| compound | space group | system | theory | result |
|---|---|---|---|---|
| Y3PtZn3Si2 | - | (10-10) film, ~12 Å thick, indexed on the ordered crystal's axes, outermost Y replaced by La | PBEsol | average nearest-neighbor distance 2.682 Å; thickness between the outermost atoms 10.98 Å; distance from a substituent to the closest unsubstituted atom of the slab 2.888 Å |
| BaRh2In5 | - | (010) film, ~8 Å thick, indexed on the ordered crystal's axes, outermost In replaced by Zn | PBEsol | average nearest-neighbor distance 2.668 Å; thickness between the outermost atoms 6.238 Å; distance from a substituent to the closest unsubstituted atom of the slab 2.492 Å |
| Cd4HgO5(100) slab | C2/m, #12 | t_film = 14.4 Å | r²SCAN | average nearest-neighbor distance 2.196 Å; film thickness t from the outermost nuclear positions 13.42 Å; minimum distance between any two atoms 2.051 Å |
| BiSbTe3 | Pmn21 | sheet, 1 layer | r²SCAN+D3(BJ) | average nearest-neighbor distance 2.934 Å; thickness between the outermost atoms 6.609 Å; length of lattice vector a 4.308 Å; lattice parameter b 10.71 Å |
| V2IrC | - | (11-20) film, ~7 Å thick, indexed on the ordered crystal's axes, outermost Ir replaced by Cu | PBEsol | average nearest-neighbor distance 2.083 Å; thickness between the outermost atoms 5.817 Å; distance from a substituent to the closest unsubstituted atom of the slab 2.513 Å |
| BaCaZn(110) slab | P4/nmm, #129 | t_film = 10.9 Å | r²SCAN | average nearest-neighbor distance 3.151 Å; film thickness t from the outermost nuclear positions 9.137 Å; minimum distance between any two atoms 3.002 Å |
| ZrTiSn(001) slab | I4/mmm, #139 | t_film = 7.8 Å | r²SCAN | average nearest-neighbor distance 2.863 Å; film thickness t from the outermost nuclear positions 4.825 Å; minimum distance between any two atoms 2.858 Å |
| Mg3Gd2Ni2 | Cmmm | (110) surface, 11.4 Å film | PBEsol | average nearest-neighbor distance 2.701 Å; film thickness t from the outermost nuclear positions 10.78 Å; minimum distance between any two atoms 2.390 Å |